Computed values

[DFT-LDA] NbCo2Ag [Fm-3m]: density of states within about 0.2 eV of the Fermi level = 0.428 states/eV per atom, mean Fermi velocity = 3.502 10⁵ m/s
[r²SCAN+rVV10] Sn2VS6 [#148], lattice parameters set to NbSn2S6 values: density of states within about 0.2 eV of the Fermi level = 0.385 states/eV per atom